Crystal & System & Method & Remark & Result \\
\hline
amorphous 3:2:1 indium-gallium-zinc oxide & In atom (bonded to 5 O; 3.64 Å from the defect) at an O vacancy (charge +2; the missing O was bonded to 1 In, 1 Ga and 1 Zn; nearest metals Ga at 2.1 Å, Zn at 2.1 Å, In at 2.2 Å, Ga at 3.1 Å and Ga at 3.3 Å) & HSE06 on r2SCAN geometries & such values missed their lab check, which had only other elements; a learned potential made the glass & ¹¹⁵In NQCC (C_Q) -227 MHz \\
a-In-Zn-O (cation ratio In:Zn = 2:1) & In atom (with a share of the trapped electrons; neighbours O at 2.10, 2.15, 2.21 and 2.58 Å; H at 2.30 Å; nearest metal In at 2.87 Å; 1.75 Å from the defect) at an O vacancy holding one H (charge -1; as H on metal; the missing O was bonded to 3 In; nearest metals In at 1.8 Å, In at 2.1 Å, In at 2.7 Å, In at 3.5 Å and In at 3.6 Å) & r2SCAN & such values missed their lab check, which had only other elements; a learned potential made the glass; it may ionize in a larger cell; metals trap two of the electrons, and in HSE06 such forms are almost never as stable as charge +1 & ¹¹⁵In NQCC (C_Q) -208 MHz; quadrupolar asymmetry parameter η$_Q$ 0.59 \\